Computed values

Ti2Nb3C5(001) slab (space group Immm)
functional: r2SCAN
remark: on (001), O next to Ti, H to C
E_ads(dissociated H2O, adjacent fragments, r2SCAN): -0.66 eV

YRuB2(101) slab (space group Pnma)
functional: r2SCAN
remark: on (101), next to Ru and Y
E_ads(dissociated H2O, adjacent fragments, r2SCAN): -2.76 eV

Fe3Ni12Ge(111) slab (space group Im-3m)
functional: r2SCAN
remark: on (111), O next to Fe and Ni, H to Ni
E_ads(dissociated H2O, adjacent fragments, r2SCAN): -1.49 eV

MnGa4 (space group Im-3m), (110) surface
functional: r2SCAN
remark: on (110), O next to Ga, H to Mn
E_ads(dissociated H2O, adjacent fragments, r2SCAN): -0.87 eV